[r²SCAN+rVV10] CuN4O10 (P2_1/m): calculated dE_g^dir/d ln V = -0.29 eV, fractional change in magnetic moment per fractional change in volume = 0.03, modulus of hydrostatic compression = 24.4 GPa
[r²SCAN+U] CaFeF5 (P2_1/c): calculated dE_g^dir/d ln V = 0.08 eV, fractional change in magnetic moment per fractional change in volume = 0.00, modulus of hydrostatic compression = 53.5 GPa
[r²SCAN+rVV10] KBeCl3 (C2/m): calculated dE_g^dir/d ln V = -2.42 eV, modulus of hydrostatic compression = 18.8 GPa
[r²SCAN+rVV10] BaSrSiSe4 (P21/m): calculated dE_g^dir/d ln V = 2.38 eV, modulus of hydrostatic compression = 34.5 GPa
[r2SCAN meta-GGA] CuZnMo2O8 (P1): calculated dE_g^dir/d ln V = 3.39 eV, fractional change in magnetic moment per fractional change in volume = 0.15, modulus of hydrostatic compression = 61.3 GPa
[r2SCAN meta-GGA] TlNbV2O8 (Pnma): calculated dE_g^dir/d ln V = 0.88 eV, modulus of hydrostatic compression = 22.9 GPa
[r²SCAN+rVV10] WS2 (P-6m2): calculated dE_g^dir/d ln V = -0.76 eV, modulus of hydrostatic compression = 36.5 GPa; vs experimental value: WS2 (P63/mmc): bulk modulus 61 GPa
[r2SCAN meta-GGA] SnP2O7 (P21/c): calculated dE_g^dir/d ln V = -5.02 eV, modulus of hydrostatic compression = 42.6 GPa
[r²SCAN+rVV10] Ba2SiSe2S2 (P2_1/m): calculated dE_g^dir/d ln V = -1.12 eV, modulus of hydrostatic compression = 34.3 GPa
[r2SCAN meta-GGA] ScAsO3 (C2/c): calculated dE_g^dir/d ln V = -1.77 eV, modulus of hydrostatic compression = 78.3 GPa
[r2SCAN meta-GGA] KLuW2O8 (C2/c): calculated dE_g^dir/d ln V = 0.68 eV, modulus of hydrostatic compression = 103 GPa
[r²SCAN+U] SrLaFeSnO6 (Pc): calculated dE_g^dir/d ln V = -0.19 eV, fractional change in magnetic moment per fractional change in volume = 0.02, modulus of hydrostatic compression = 167 GPa
[r²SCAN+rVV10] HgGa2Se2 (R-3m): calculated dE_g^dir/d ln V = 1.30 eV, modulus of hydrostatic compression = 23.1 GPa
[r2SCAN meta-GGA] CuGaAl4Se8 (P-42m): calculated dE_g^dir/d ln V = -0.02 eV, modulus of hydrostatic compression = 45.3 GPa
[r2SCAN meta-GGA] Mg2NiH4 (C2/c): calculated dE_g^dir/d ln V = -0.29 eV, modulus of hydrostatic compression = 57.3 GPa
[r2SCAN meta-GGA] Gd2Mn3Sb4S12 (P-1): calculated dE_g^dir/d ln V = 3.17 eV, fractional change in magnetic moment per fractional change in volume = 0.07, modulus of hydrostatic compression = 43.6 GPa